DFT results

When Ni₂ZrP₂ (I4/mmm) (-0.5% (100) biaxial strain) is calculated with r2SCAN (remark: without LO-TO splitting), the highest optical phonon frequency at Γ is 458 cm^-1. When ordered VW₀.₅Mo₀.₅ (Fm-3m) is calculated with HSE06 (remark: without LO-TO splitting), the highest optical phonon frequency at Γ is 301 cm^-1. When AuSr₂ (Fm-3m) is calculated with N12 (remark: without LO-TO splitting), the highest optical phonon frequency at Γ is 116 cm^-1. When TaCu2Al (P4mm) is calculated with PBEsol (remark: without LO-TO splitting), the highest optical phonon frequency at Γ is 317 cm^-1.